First-principles data

## Al2PtNi4Ti (I4/mmm), partner: Cu(001), face: (0 0 1)
GGA-PBEsol results
work of adhesion to Cu(001) (PBEsol): 4.24 J/m²
PBEsol wetting ratio with Cu(001): 1.16